Simulation summary

We ran r2SCAN on Sr<sub>2</sub>PdH<sub>4</sub> (Pnma) and found that its electron mass (along a) is 0.58 m_e, its electron mass (along b) is 0.62 m_e and its electron mass (along c) is 2.1 m_e.
We ran r2SCAN on Ni<sub>7</sub>AlAs<sub>2</sub> (I4/mmm) and found that its states at the Fermi level per eV per atom of its element (Ni 3d) is 0.33, its states at the Fermi level per eV per atom of its element (Al 3p) is 0.14, its states at the Fermi level per eV per atom of its element (As 4s) is 0.023 and its states at the Fermi level per eV per atom of its element (As 4p) is 0.27.
We ran r2SCAN on Ba<sub>8</sub>AgAu<sub>2</sub>P (P2/m) and found that its net moment is 0.05 μB/atom.
We ran r2SCAN+U on KSrNpO4 (I4mm) and found that its electrons per atom (filled shells, O 2p) is 4.8 and its band centre from the valence band top (filled shells, O 2p) is -3.07 eV.
When Y<sub>3</sub>ScAu<sub>4</sub> (P4/mmm) is calculated with r2SCAN, the mean Bader basin volume (Y) is 15.5 Å³, the mean Bader basin volume (Sc) is 11.2 Å³ and the mean Bader basin volume (Au) is 29.7 Å³.
When Ra<sub>2</sub>CuO<sub>2</sub>Cl (R-3m) is calculated with r2SCAN+rVV10, the bulk modulus is 46 GPa.
We ran r2SCAN+rVV10 on CsPtUTe<sub>3</sub> (Cmcm) and found that its nearest neighbours (Pt–Te) is 2.64 Å, its nearest neighbours (U–Te) is 3.00 Å and its nearest neighbours (Cs–Te) is 3.75 Å.
When Pd3RhTe2 (Ibam) is calculated with r2SCAN, the colour CIELAB (L*) is 77, the colour CIELAB (a*) is 4, the colour CIELAB (b*) is 7 and the colour CIELAB (C*) is 8.
We ran r2SCAN on ErNiAl<sub>4</sub> (Cmcm) and found that its energy of formation is -0.58 eV/atom.
We ran r2SCAN+rVV10 on C10H10Cl4OTi2 (P21/c) and found that its energy above hull is 128 meV/atom, its cohesive energy is 4.97 eV/atom and its density is 1.80 g/cm³.
We ran HSE06 on La2PdZrS5 (Cmc21) and found that its theoretical least direct gap is 0.22 eV, its theoretical band gap with spin-orbit coupling is 0.24 eV and its theoretical least direct gap with spin-orbit coupling is 0.24 eV.
When Ge2SbTe4 (C2/m) is calculated with r2SCAN+rVV10, the elastic constant (C44) is 17.5 GPa, the elastic constant (C55) is 22.6 GPa, the elastic constant (C66) is 19.2 GPa, the elastic constant (C15) is 0.8 GPa, the elastic constant (C25) is -0.2 GPa and the elastic constant (C35) is 10.2 GPa.
When ZnAlF<sub>5</sub> (C2/c) is calculated with r2SCAN, the energy of formation is -3.28 eV/atom.
When C28H14I2N4S12 (P-1) is calculated with r2SCAN+rVV10, the plasma frequency is 0.16 eV, the rms Fermi velocity is 0.36 ×10⁵ m/s, the resistivity times mean free path is 793 ×10⁻¹⁶ Ω m², the lowest plasma frequency is 0.08 eV, the highest plasma frequency is 0.22 eV and the resistivity times mean free path along best axis is 451 ×10⁻¹⁶ Ω m².
We ran r2SCAN on YCu2Ge2 (I4/mmm) and found that its interband ε2 (3 eV) is 13 and its interband ε2 (5 eV) is 9.4.
When Ti3Rh2Au (P4/mmm) is calculated with r2SCAN, the colour CIELAB (L*) is 75, the colour CIELAB (a*) is 3, the colour CIELAB (b*) is 2 and the colour CIELAB (C*) is 4.